Calculated properties

## Sr2MnO4 (space group I4/mmm), +2.4% biaxial strain in the (100) plane
r²SCAN results
remark: not the ground state
largest spin moment on one atom: 2.574 μB
energy relative to the unstrained cell: 12.71 meV/atom
mean in-plane stress, positive in tension: 6.253 GPa
observed: unstrained Sr2MnO4 (K2NiF4 type, I4/mmm): ordered moment = 2.42 μB (for Mn, along c, neutron diffraction)

## GdAgTe2 (space group P-42_1m, #113)
r2SCANh results
largest spin moment on one atom: 7.051 μB

## Mg2Sc2MoWO8 (space group C2/m, #12), uniaxially strained by +1.5% along [010], zero transverse strain
GGA-PBEsol results
remark: not the ground state
largest spin moment on one atom: 0.971 μB
energy relative to the unstrained cell: 2.392 meV/atom
uniaxial stress, positive in tension: 4.438 GPa

## CrTi2SiC4 (space group P3m1, #156)
TM results
largest spin moment on one atom: 1.906 μB

## NiVF6 (space group R-3, #148)
r2SCAN+rVV10 results
remark: not the ground state
largest spin moment on one atom: 1.729 μB

## Mg4CoNiO6 (space group C2/m, #12)
BEEF-vdW results
largest spin moment on one atom: 2.558 μB

## hexagonal InFeO3 (space group P6_3/mmc, #194)
r2SCAN+SOC results
remark: not the ground state
largest spin moment on one atom: 4.134 μB
largest orbital moment on one atom, in size: 0.017 μB

## thortveitite-type Mn2As2O7
TASK results
remark: not the ground state
largest spin moment on one atom: 4.643 μB